Calculated properties

formula & theory & result \\
\hline
Ru (10-11) GB with V_Ru (loose site) & r2SCAN meta-GGA & mean segregation energy ΔE_seg per point defect 0.0428 eV; GB excess volume 0.934 Å; specific resistance AR 0.5697 fΩ m² \\
Σ9(221) boundary in copper with one carbon atom in interstice 1 and another replacing the host atom at the spacious site & PET-MAD (a learned potential) & mean segregation energy ΔE_seg per point defect -1.21 eV; GB energy -1.15 J m-2; GB excess volume 0.940 Å \\
a Σ3(112) grain boundary in Cu with O in hole 1, in a 3-fold cell & PET-MAD (a learned potential) & mean segregation energy ΔE_seg per point defect -0.698 eV; GB excess volume 0.351 Å \\
(11-23) grain boundary in ruthenium with sulfur replacing the host atom at the compressed site & r2SCAN meta-GGA & mean segregation energy ΔE_seg per point defect -2.57 eV; GB energy 0.377 J m-2; GB excess volume 0.661 Å; specific resistance AR 0.9695 fΩ m² \\
Ru(11-21) GB with C_i at site 1 & PET-MAD (a learned potential) & mean segregation energy ΔE_seg per point defect -0.277 eV; GB energy 0.47 J m-2; GB excess volume 0.305 Å \\
4-fold supercell of the copper Σ3(111) grain boundary containing an open-site vacancy and a compressed-site vacancy & r2SCAN meta-GGA & mean segregation energy ΔE_seg per point defect -0.156 eV; GB excess volume 0.735 Å; specific resistance AR 0.3143 fΩ m² \\
Σ13(510) grain boundary in copper with sulfur segregated to interstitial site 3 & PET-MAD (a learned potential) & mean segregation energy ΔE_seg per point defect -1.06 eV; GB energy 0.41 J m-2; GB excess volume 0.742 Å \\
(10-12) GB in Ru with O occupying interstitial site 1 and S substituting for Ru at the expanded site & PET-MAD (a learned potential) & mean segregation energy ΔE_seg per point defect -0.964 eV; GB energy -1.06 J m-2; GB excess volume 1.48 Å \\